First-principles data

[transition-state theory on r2SCAN+rVV10 (no better than guessing on published processes)] clean W(110) vs. methylated amorphous SiO₂ as a proxy for SiOCH, with Si-CH₃ and OH densities of 2.8 and 1.4 nm⁻², initial uptake of bis(ethylcyclopentadienyl)ruthenium after the inhibitor aniline (100 Pa; a full layer wherever it stays), precursor supplied at 10 Pa (remark: this method missed its lab check on sticking probabilities; first steps on ideal surfaces, not a film's selectivity; one patch of a glass that a learned potential made; the limits are for a further step that takes 1 s or no time; the slab may have a lower form; this approach missed its lab check on selectivity; uptake on SiOCH is rough; uptake on W(110) may be too high): lower limit of log10 of the uptake rate on W(110) over that on SiOCH (150 °C) = 18.8, upper limit of log10 of the uptake rate on W(110) over that on SiOCH (150 °C) = 22.8